DFT results

GGA-PBEsol predicts that ordered W₀.₅Mo₀.₅ (P2₁/m) has a mean distance d_avg of the 14 nearest atoms from the W site of 2.901 Å.